Compound, Space group, Case, Functional, Calculated energy gap [eV]
CaRuZn, Imma, -, HSE06, 0.00
monoclinic InNbO4, C2/m, on the lattice of GaNbO4, HSE06, 5.21
rhombohedral Co2NiCu3Sn6, R-3, at 12 GPa, PBEsol, 0.00
hexagonal Zr3In3Al2, P-62m, -, LDA (VWN), 0.00
rhombohedral TiTa3Zr2N6, R32, -, BLYP, 0.00
orthorhombic V2NiPt2Pd, Pmm2, -, HSE12, 0.00
In5GaP4Sb2, C222, -0.5% uniaxial strain along [010], HSE06, 0.71
Cd3Zn2Se4Te, Cm, at 6 GPa, AK13, 2.19